Calculations on the complex formed by a Mn dopant on a Ga site and an Al dopant on a Ga site (Mn_Ga–Al_Ga) in wurtzite gallium nitride in No. 186 (charge 0, spin 2, about Cs symmetry, nucleus: Ga with 4 N at 1.94 to 1.98 Å, 3.16 Å from the atom with the most spin) with HSE06 (remark: the isotropic part lacks core polarization) yield a ⁶⁹Ga isotropic hyperfine coupling of 11.0 MHz and an axial hyperfine coupling constant b of ⁶⁹Ga (with A∥ = a + 2b) of 0.63 MHz.